Calculated properties

r²SCAN+rVV10 run on YSBr in Pmmn, orthorhombic finished: formation energy per atom = -2.30 eV/atom
r²SCAN with independent particles and HSE06's gap, at 589 nm run on TiNbSbO6 in P2_1/c, monoclinic finished: birefringence at 589 nm (if below the direct band gap) = 0.234, n at 589 nm (for ħω < direct Eg) = 2.64